{"formula": "(001)-oriented polar orthorhombic ZrO2 (space group Pca2_1) between short-circuited (110)-oriented molybdenum electrodes", "case": "8 cation planes thick, bcc Mo strained to fit the film, abrupt single-domain model, polarization counted from cubic fluorite, with 1/2 O added and 1/2 H added for each outermost cation at its top interface, polarized away from the top interface", "xc": "LDA on r²SCAN+rVV10 geometries", "remark": "not checked against measurements; includes any change in the interface's reconstruction", "ΔE (stoichiometric to hydroxylated interface, O2 and H2 references, 0 K, uncorrected) [eV per OH added]": -4.93}
{"formula": "gaseous Os(C6H8)(C6H6) (C6H8 has SMILES C1=CCCC=C1)", "case": "from the crystal with space group P212121, 4 formula units per primitive cell, hypothetical packing copied from the Ru analogue", "xc": "rev-vdW-DF2", "harmonic frequency of the softest vibrational mode [cm-1]": 31}
{"formula": "Nb2O5 glass", "case": "one Kr atom, at one cell's bottleneck, centred 1.54 Å from the nearest atom of the undisturbed glass, closest contact Kr to O 2.62 Å", "xc": "rev-vdW-DF2 on r²SCAN+rVV10 geometries", "remark": "not checked against measurements; a learned potential made the glass; bonds of the glass change; the gas only turns or shifts at the saddle", "overall permeation barrier along the optimal minimum-energy path (MEP) through the glass, referenced to the isolated gas species [eV]": 2.64, "diffusion barrier (highest point on the lowest-barrier path through the glass, relative to the lowest-energy site) [eV]": 2.66}
{"formula": "tetragonal ZrSiO4", "sg": "No. 141", "case": "interstitial Mn atom (Mn_i), in the growth that favours it most, with chemical potentials relative to the elements of -0.03 eV for Mn", "xc": "r²SCAN with HSE06 band edges", "remark": "a lower state may be missing; an unsure finite-size correction; not checked against measurements", "defect formation energy at the valence band maximum (q = +4) [eV]": -7.65, "defect formation energy at the valence band maximum (q = +3) [eV]": -6.54}
{"formula": "non-crystalline In-Ga oxide of metal composition In:Ga = 2:1", "case": "O atom (bonded to 3 In and 1 Ga; to 2 In and 1 Ga without the defect; 3.10 Å from the defect) at an O vacancy holding one H (charge -1; as H on metal; the missing O was bonded to 1 In and 2 Ga; nearest metals In at 1.5 Å, Ga at 2.1 Å, Ga at 2.1 Å, In at 3.2 Å and Ga at 3.4 Å)", "xc": "DFT (r2SCAN)", "remark": "such values missed their lab check; a learned potential made the glass; the structure isn't a minimum in HSE06; it may ionize in a larger cell; metals trap two of the electrons, and in HSE06 such forms are almost never as stable as charge +1", "electric quadrupole coupling constant C_Q of the O-17 nucleus [MHz]": 2.94, "η (EFG)": 0.45}
{"formula": "m-HfO2", "case": "Cu–Ba complex (Cu_i–Ba_Hf), charge 0, spin 1/2, about C1 symmetry, nucleus: Cu with 4 O at 1.90 to 1.93 Å and 2 Hf at 2.55 to 2.56 Å, part of the defect and with the most spin", "xc": "r²SCAN on HSE06 geometries", "N↑ − N↓ in the atom's Voronoi cell [electrons]": 0.558}
{"formula": "Cl atom transfer from adsorbed AlH(CH3)2Cl to the Al-terminated Ni2Al3(10-11) surface, leaving AlH(CH3)2*", "xc": "harmonic transition-state theory on RPBE//rev-vdW-DF2", "remark": "an earlier saddle may be higher", "200 °C forward rate constant, log10(k/s⁻¹)": 10.4, "300 °C forward rate constant, log10(k/s⁻¹)": 10.7, "400 °C forward rate constant, log10(k/s⁻¹)": 11.0, "log10 of the reverse reaction rate per site in s⁻¹ at unit coverages and 300 °C": 8.3}
{"formula": "bare zinc-blende ZnS(110)", "case": "C atom (bonded to 2 H, C and S) of intact adsorbed EtSH, coverage 0.82 per nm²", "xc": "HSE06 ΔSCF on r²SCAN+rVV10 geometries", "remark": "its lab check passed, but had no case like this", "C 1s binding energy (referenced to the vacuum level of the adsorbate-free surface, calibrated to one measured line) [eV]": 291.15}
{"formula": "hexagonal La2O3(0001) hydroxylated to 10.0 OH groups/nm²", "case": "surface O atom (bonded to H and 2 La, and to Al of the adsorbate; 0.2 Å above the adsorbate-free surface's top heavy atom) beside the adsorbed product of the step O-AlMeCl* + H2O → O-AlCl(OH)* + CH4 (earlier: AlMe2Cl monomer binds at O-H and loses Me as CH4), coverage 0.83 per nm²", "xc": "r²SCAN ΔSCF on r²SCAN+rVV10 geometries", "remark": "its lab check passed, but had no case like this; one of several forms of this termination; the surface is metastable, as it has a lower form; the product may have lower forms; a little less sure, as it converged slowly", "O 1s binding energy (referenced to the vacuum level of the adsorbate-free surface, calibrated to one measured line) [eV]": 535.74}
{"formula": "non-crystalline In-Zn oxide of metal composition In:Zn = 1:3", "case": "Zn atom (bonded to 3 O; to 4 O without the defect; 2.78 Å from the defect) at an O vacancy (charge 0; the missing O was bonded to 1 In and 3 Zn; nearest metals Zn at 1.8 Å, Zn at 1.9 Å, In at 2.2 Å, Zn at 2.8 Å and Zn at 3.4 Å)", "xc": "DFT (r2SCAN)", "remark": "such values missed their lab check; a learned potential made the glass", "⁶⁷Zn C_Q [MHz]": 53.6, "η (EFG)": 0.49}
{"formula": "atomic O adsorbed on Ni-terminated δ-Ni2Si(100) (axes b < a < c) precovered with 5.7 CO per nm²", "case": "1.05 nm² cell", "xc": "rev-vdW-DF2", "shortest O–Si bond length between adsorbate and surface [Å]": 1.61, "shortest O–Ni bond length between adsorbate and surface [Å]": 1.87}
{"formula": "orthorhombic Hf0.5Zr0.5O2(100) film on an amorphous SiO2 substrate", "case": "added Al atom (bonded to 4 O at 1.77 to 1.83 Å; 1.7 Å into the orthorhombic Hf0.5Zr0.5O2 from the interface) at an O vacancy with 2 Al in place of Hf and Zr beside it (charge 0; 1.1 Å into the orthorhombic Hf0.5Zr0.5O2 from the interface) in a stack", "xc": "r²SCAN ΔSCF on HSE06 geometries", "remark": "atoms' shifts narrowly missed their lab check; one small model of the interface; the alloy is an ordered stand-in", "core-level Al 2p binding energy (from the valence band maximum of orthorhombic Hf0.5Zr0.5O2, calibrated to one measured line) [eV]": 72.47}
{"formula": "Al(C2H5)2Cl adsorbed on Al/Cu-terminated θ-CuAl2(101)", "xc": "optB88-vdW//rev-vdW-DF2", "remark": "the same calculation in rev-vdW-DF2 missed its lab check on binding energies", "harmonic-oscillator adsorption free energy at 10 Pa, 200 °C [eV]": -0.22, "harmonic-oscillator adsorption free energy at 10 Pa, 300 °C [eV]": 0.05, "harmonic-oscillator adsorption free energy at 10 Pa, 400 °C [eV]": 0.31}
{"formula": "Ga-Y codoped zincblende AlN with 8.33% and 8.33% of the cations replaced, respectively", "case": "stress-free, one quasi-random Al40Ga4Y4N48 cell", "xc": "r²SCAN+rVV10", "remark": "not checked against measurements", "relative energy (wurtzite phase = 0) [meV per formula unit]": 51.9}
{"formula": "NiAl (CsCl structure) Σ3 (111)[1-10] STGB containing Mg substituted for Ni", "case": "1.76 solute atoms per nm²", "xc": "RPBE", "remark": "not checked against measurements", "segregation energy at the most favorable site relative to the corresponding bulk NiAl site, negative if segregating [eV]": -0.33}
{"formula": "the aqueous cleavage of the Si-N bond of Si(NHSiH3)3-NH2 (a cluster model of silicon nitride) by water (helped by HF)", "case": "3 further explicit waters, etchant at 1 mol/L, associative path", "xc": "ωB97M-V/C-PCM//B3LYP-D4", "remark": "this method missed its lab check; the change with temperature is unreliable; another of the molecules may react from a side branch more easily; ωB97M-V's Si-N barriers are far below those from measured etch rates", "decadic logarithm of the Eyring–Polanyi rate per bond in s⁻¹ at 80 °C with etchant at 1 mol dm⁻³": 4.4}